Computed values

Q: What does PBEsol give for orthorhombic SnHf₂GeO₈ in Cmmm?
A: The reciprocal of the direction-averaged inverse hole effective mass is 1.721 m₀.

Q: What does MS2 give for Hf3TiO8 in P-43m (remark: doubtful)?
A: The reciprocal of the direction-averaged inverse hole effective mass is 2.507 m₀.

Task: estimate the PBE result for orthorhombic Zr₂HfGeO₈ in Imm2.
Answer: reciprocal of the direction-averaged inverse hole effective mass 1.897 m₀

Q: What does PBE give for monoclinic SnMgC₂N₄ in C2/m?
A: The reciprocal of the direction-averaged inverse hole effective mass is 0.361 m₀.

Q: What does r2SCAN give for GaAlAsSb in Cm?
A: The reciprocal of the direction-averaged inverse hole effective mass is 0.213 m₀.

Task: estimate the r²SCAN+rVV10 result for tetragonal WHfO₅ in I4mm (remark: doubtful).
Answer: reciprocal of the direction-averaged inverse hole effective mass 1.565 m₀

Task: estimate the AM05 result for Sr2HfPbO6 in I4/m (remark: doubtful).
Answer: reciprocal of the direction-averaged inverse hole effective mass 2.887 m₀

Task: estimate the PBEsol result for trigonal GeSi₃O₈ in P3m1 (remark: doubtful).
Answer: reciprocal of the direction-averaged inverse hole effective mass 1.803 m₀

Task: estimate the PBE result for tetragonal HfCe₃O₈ in P4/mmm (pressurized to 1.5 GPa) (remark: doubtful).
Answer: reciprocal of the direction-averaged inverse hole effective mass 1.503 m₀

Q: What does PBEsol give for orthorhombic VTaK₂O₆ in Amm2 (under biaxial strain of -2.25% in the (001) plane, other dimensions fixed) (remark: doubtful)?
A: The reciprocal of the direction-averaged inverse hole effective mass is 1.585 m₀ and the strain-induced change in total energy is 15.00 meV per atom.

Task: estimate the PBE+D4 result for monoclinic Al₂Ga₂PAs₃ in Cm (-1% axial strain in the [100] direction).
Answer: reciprocal of the direction-averaged inverse hole effective mass 0.209 m₀

Q: What does PW91 give for Mg3SSeTe in P3m1?
A: The reciprocal of the direction-averaged inverse hole effective mass is 0.479 m₀, the Hill-averaged shear modulus G_H is 15.67 GPa, the E_Hill is 41.84 GPa, the elastic tensor component C11 is 68.25 GPa and the elastic tensor component C12 is 30.79 GPa.

Task: estimate the r²SCAN+rVV10 result for hexagonal Hf₂N₂S in P6₃/mmc ((0001) biaxial strain, ε = -1.5%).
Answer: reciprocal of the direction-averaged inverse hole effective mass 0.432 m₀

Task: estimate the LDA result for trigonal ScGe₂SbTe₅ in P3m1 (shear strain of +4.5% between the [11̄00] and [0001] directions).
Answer: reciprocal of the direction-averaged inverse hole effective mass 0.218 m₀

Task: estimate the PBE+D3 result for tetragonal SnMg₂SiN₄ in I4̄.
Answer: reciprocal of the direction-averaged inverse hole effective mass 1.057 m₀

Q: What does SCAN give for Zn5S2Se2Te in I-4m2 (remark: doubtful)?
A: The reciprocal of the direction-averaged inverse hole effective mass is 0.338 m₀.